Computed values

crystal & space group & theory & result \\
\hline
PdCaSi$_{3}$ & I4mm, #107 & DFT-r2SCAN & states at the Fermi level 0.29 per eV per atom \\
BiGa$_{2}$Y$_{5}$ & I4/mcm, #140 & DFT-r2SCAN & colour CIELAB (L*) 72; colour CIELAB (a*) 4; colour CIELAB (b*) 10; colour CIELAB (C*) 11 \\
ScLuS$_{2}$Cl$_{2}$ & Pmm2, #25 & r2SCAN+rVV10 & electrons per atom (filled shells, Lu 5d) 1.9; electrons per atom (filled shells, Lu 4f) 14; band centre from the valence band top (filled shells, Lu 4f) -3.52 eV; electrons per atom (filled shells, Sc 3d) 1.5; electrons per atom (filled shells, S 3p) 4.8; band centre from the valence band top (filled shells, S 3p) -1.82 eV \\
Mg3AuZn & Imma & DFT-r2SCAN & mean Bader basin volume (Mg) 8.1 Å³; mean Bader basin volume (Au) 41.8 Å³; mean Bader basin volume (Zn) 34.3 Å³ \\
C16H10AuN6NaS6 & P2_1/c & r2SCAN+rVV10 & mean Bader basin volume (Na) 8.4 Å³; mean Bader basin volume (Au) 22.5 Å³; mean Bader basin volume (C) 10.0 Å³; mean Bader basin volume (N) 18.3 Å³; mean Bader basin volume (H) 6.4 Å³; mean Bader basin volume (S) 26.6 Å³ \\
ZnBiO$_{2}$I & P2$_{1}$/m, #11 & r2SCAN+rVV10 & hole density of states mass 2.7 m_e; effective density of valence states at 300 K 1.1e+20 per cm³; distance to the next valence band 0.05 eV \\
Rb2LiPSe4 & Fddd & r2SCAN+SOC & r2SCAN gap with the coupling 2.05 eV \\
RhNb$_{4}$Ta$_{5}$ & P4/mmm, #123 & DFT-r2SCAN & energy of formation -0.11 eV per atom \\